SiClN(CH<sub>3</sub>)<sub>2</sub>* → N(CH<sub>3</sub>)<sub>2</sub>* + SiCl* step on the Ni-terminated (100) facet of δ-Ni<sub>2</sub>Si, indexed with b < a < c; RPBE//rev-vdW-DF2; E<sub>TS</sub> − E<sub>IS</sub>, with the adsorbed reactant as initial state 1.10 eV
corundum (Al<sub>2</sub>O<sub>3</sub>), nitrogen–vacancy defect pair (NO–VO), charge -1, C1 symmetry, local vibrational mode: the only one; DFT-r2SCAN (remark: its lab check passed, but had no case like this); ν<sub>harm</sub>(¹⁵N) − ν<sub>harm</sub>(¹⁴N) for isotopic substitution of the defect N -22.7 cm^-1
gaseous WOBr; PBE0-D3(BJ); W-Br coordination bond length, from central W to ligand Br 2.437 angstrom; W-O coordination bond length, from central W to ligand O 1.68 angstrom; partial charge on the central W from intrinsic atomic orbitals 0.96 e; partial atomic charge of the central W by Bader partitioning 1.46 e
Si(100)-(2×1) passivated with one F per dimer atom (two per dimer), etch step (*Si)2(*SiF)Si• + IF5(g) → (*Si)2(*SiF)SiF + IF4(g) (the dangling bond taking F from IF5), cell area 1.18 nm²; rev-vdW-DF2//r2SCAN+rVV10 (remark: r2SCAN+rVV10 missed its lab check on barriers; semilocal DFT tends to lower or remove radicals' barriers); energy barrier from the adsorbed state 0.11 eV; transition-state energy vs. reactants at infinite separation -0.35 eV; reverse barrier from the adsorbed products 1.61 eV; overall activation energy with desorption included, taken as the largest climb from any state to a later one 0.11 eV
trimethyl(pyrrolidino)silane adsorbed on bare α-MoO3(010), coverage 0.77 per nm², reacted: its Si on 1 O, rearranged, and in the adsorbate 1 Si-C bond opened and 1 C-N bond formed; rev-vdW-DF2//r2SCAN+rVV10 (remark: not checked against measurements; electrons probably enter the slab's conduction band, so it's sensitive to the cell and method; other products may be lower); reactive adsorption energy from the gas (negative if exothermic) -2.48 eV
bare (-111) surface of monoclinic HfO<sub>2</sub>, etch step *HfF + HF(g) → *HfF-F + H (on 1 O) (HF splitting its H-F bond; once the site has reacted with 1 HF), cell area 1.31 nm²; RPBE//r2SCAN+rVV10 (remark: not checked against measurements; a higher saddle may lie on the way; the saddle covers only a later part of the step; the saddle covers only part of the step); reverse reaction barrier 0.00 eV
N-decorated O vacancy near the interface of amorphous Al<sub>2</sub>O<sub>3</sub> on amorphous InGaZn<sub>4</sub>O<sub>7</sub>, in the amorphous Al<sub>2</sub>O<sub>3</sub>, 1.9 Å away from interface 1; DFT-HSE06 (remark: one site in one model); total spin magnetic moment (q = +3) 0.00 Bohr magnetons; closest-neighbor bond length of the N atom, to O, charge state +3 1.416 angstrom; Q(N) from IAO analysis, charge state +3 -0.20 e
ligand redistribution Ga(CH<sub>3</sub>)<sub>3</sub>(g) + Al(CH<sub>3</sub>)<sub>2</sub>Cl(g) → Ga(CH<sub>3</sub>)<sub>2</sub>Cl(g) + Al(CH<sub>3</sub>)<sub>3</sub>(g); ωB97X-D3(BJ); length of the new gallium–chlorine bond in the first reaction product 2.17 angstrom; first-product Mayer bond order for the newly created Ga–Cl bond 1.04; Hirshfeld partial charge on the Ga atom of the first product 0.53 e; interatomic distance R(Al-C) of the newly created bond in the second product 1.96 angstrom; Mayer bond order between the newly bonded Al and C atoms in the second product 1.05; Hirshfeld charge of the aluminum atom in the second product 0.59 e
4H-SiC, aluminum–oxygen defect pair (Al<sub>Si</sub>–O<sub>i</sub>), 4H polytype, charge -1, on the Si site with 4 C at 1.88 to 1.89 Å, atom: Al with 4 C at 1.99 to 2.07 Å and 1 O at 2.20 Å, part of the defect; r2SCAN ΔSCF (remark: such values missed their lab check, which had only other elements); Al 2p BE shift referenced to the aluminum-on-silicon defect with charge -1 0.28 eV; Al 2p initial-state CLS vs. Al_Si (q = -1) 0.30 eV; final-state contribution to the Al 2p core-level shift relative to Al on the Si site in charge state -1 -0.02 eV
amorphous Ga-Zn-O with Ga:Zn = 1:5, O atom (bonded to 4 Zn at 1.91 to 1.97 Å), sample 1, generated by quenching, no defect introduced; HSE06 on r2SCAN geometries (remark: such values missed their lab check; a learned potential made the glass); ¹⁷O quadrupolar coupling constant C_Q 1.01 MHz
reaction ScHCp2* → ScCp2* + H* on Al/Sc-terminated Al3Sc(111); harmonic transition-state theory on r2SCAN+rVV10//rev-vdW-DF2 (remark: the same calculation in rev-vdW-DF2 missed its lab check on barriers); lg(k<sub>fwd</sub>/s⁻¹) at 200 °C 11.7; lg(k<sub>fwd</sub>/s⁻¹) at 300 °C 12.0; lg(k<sub>fwd</sub>/s⁻¹) at 400 °C 12.2; log10 of the reverse rate coefficient in s⁻¹ per surface site at 300 °C, for unit coverages of the reacting species 11.3
clean Ir(111), C atom (in C8H13Pt; bonded to H, 2 C and Pt; one of 2 alike) of the adsorbed product of the step Pt(MeCp)Me3 → Pt(MeCp)Me2* + Me*, coverage = 0.98/nm2; RPBE ΔSCF on r2SCAN+rVV10 geometries (remark: its lab check passed, but had no case like this; the product may have lower forms); C 1s core-electron binding energy (CEBE) from E<sub>F</sub> on a scale anchored to one measured line 284.07 eV
free-standing (100) slab of nonpolar orthorhombic (Pbcn) Hf<sub>0.5</sub>Zr<sub>0.5</sub>O<sub>2</sub> with 2 cation layers, Miller indices referred to a 4.9 × 5.7 × 5.2 Å cell, alternating Hf and Zr planes, clean surface; r2SCAN+rVV10 (remark: not checked against measurements); relative energy of the parent bulk polymorph, referenced to bulk monoclinic P21/c 131.9 meV per cation
aqueous conversion of [FeF4(H2O)2]⁻ (octahedral, sextet) to [FeF4]⁻ (tetrahedral, sextet), reaction balanced with liquid water; r2SCAN-D4/SMD//B3LYP-D4 with no outer waters (remark: not checked against measurements); standard-state Gibbs free energy change (25 °C) -2.8 kJ mol⁻¹
wurtzite AlN (space group P6<sub>3</sub>mc), scandium on the aluminum site (ScAl); DD-RSH-CAM; shortest Sc–N bond length, q = +1 2.01 angstrom; scandium displacement from the lattice site in the +1 charge state 0.11 angstrom; shortest Sc–N bond length, q = 0 2.02 angstrom; scandium displacement from the lattice site in the 0 charge state 0.06 angstrom; shortest Sc–N bond length, q = -1 2.05 angstrom; scandium displacement from the lattice site in the -1 charge state 0.14 angstrom
elementary step cyclo[CH(SiH<sub>2</sub>)CHCHCHCH]* → cyclo[CH(SiH)CHCHCHCH]* + H* over Si-terminated MoSi<sub>2</sub>(112) (tetragonal phase); rev-vdW-DF2 (remark: not checked against measurements; the surface itself rearranges); ΔE of reaction with adsorbates at infinite separation -0.13 eV
hydroxylated m-ZrO<sub>2</sub>(-111) with 4.5 bridging OH/nm², reaction O-H* + Hf(OtBu)4 → O-Hf(OtBu)3* + tBuOH (Hf(OtBu)4 = tetrakis(tert-butoxo)hafnium), supercell area of 1.33 nm²; rev-vdW-DF2//r2SCAN+rVV10 (remark: r2SCAN+rVV10 missed its lab check on barriers; includes a rearrangement of the surface); reaction barrier from the adsorbed state 0.38 eV
the aqueous cleavage of the Hf-N bond of Hf(NH2)3-NHHf(NH2)3 (a cluster model of a nitrogen-rich nitride of Hf) by F⁻, 3 further explicit waters, etchant at 1 mol/L, a path on which the metal first binds the new group; ωB97M-V/SMD//B3LYP-D4 (remark: this method missed its lab check; includes the metal's uptake of water; the metal may hold too few waters; forms with a further bridge, which can be much lower, were left out); Gibbs free energy of the reactant complex relative to the separated reactants at 25 °C -250.1 kJ mol⁻¹; Gibbs energy of activation Δ‡G for TS1 measured from the isolated reactants (formation of the Hf-F bond, 25 °C) -226.2 kJ mol⁻¹; Gibbs free energy change from the separated reactants to the bond-intact intermediate bearing a new non-water ligand on the metal center at 25 °C -291.3 kJ mol⁻¹; ΔG‡(TS2) with respect to the separated reactants for Hf–N bond scission at 25 °C -256.2 kJ mol⁻¹; ΔG of the product complex vs. separated reactants (25 °C) -283.3 kJ mol⁻¹
polar o-Hf<sub>0.5</sub>Zr<sub>0.5</sub>O<sub>2</sub> with 6.25% of the cations replaced by La and 1.56% of the O sites left vacant as compensation, (111) film, -1% biaxial strain, Hf<sub>15</sub>Zr<sub>15</sub>La<sub>2</sub>O<sub>63</sub> SQS cell, single domain, axis 1 = long axis, axis 3 ∥ P (fluorite reference); DFT-r2SCAN (remark: not checked against measurements); e33 -1.49 C m⁻²; e31 -1.53 C m⁻²; e32 -1.73 C m⁻²; e15 -0.45 C m⁻²; e24 0.63 C m⁻²
O<sub>2</sub>(ads) on CH<sub>2</sub>CHCH<sub>2</sub>-precovered Rh(111) with a CH<sub>2</sub>CHCH<sub>2</sub> areal density of 3.0 × 10^14 cm⁻², A = 1.01 nm²; RPBE//rev-vdW-DF2 (remark: the same calculation in rev-vdW-DF2 missed its lab check on clean surfaces); adsorption energy E<sub>ads</sub> (negative = bound) -0.83 eV
amorphous Ga2O3, Ga atom (bonded to 4 O at 1.86 to 1.90 Å) (the higher in coupling of 2 such), defect-free, quenched sample 3; LAK on r2SCAN geometries (remark: such values missed their lab check; a learned potential made the glass); quadrupole interaction constant C_Q of the ⁷¹Ga nucleus 18.9 MHz
CH<sub>3</sub>N(CH)CH<sub>2</sub>(a) → CH<sub>3</sub>N(CH)CH(a) + H(a) on RhAl(110)-Al/Rh; RPBE//rev-vdW-DF2; E<sub>TS</sub> − E<sub>IS</sub>, with the adsorbed reactant as initial state 0.90 eV
H-covered Ge(001)-2×1, with one Sn atom as the first atom's partner in its dimer, reaction H* + H* → H2(g) (recombinative desorption) at neighbouring atoms of two dimers in one row (Ge-H and Ge-H), 2.56 nm² cell; r2SCAN+rVV10 (remark: this method missed its lab check on barriers); activation energy barrier (E<sub>a</sub>) 1.67 eV; reverse barrier from the adsorbed products 0.15 eV
Br⁻ + BCl⁺ ion-pair channel of gas-phase BClBr under electron impact; CCSD(T)//ωB97X-D3(BJ) (remark: not checked against measurements); reaction threshold energy from thermochemistry at 0 K 9.25 eV